First-principles data

compound & symmetry & method & energy of formation [eV per atom] \\
\hline
triclinic Mn₂FeCo₇ & P1, No. 1 & PBEsol & 0.10 \\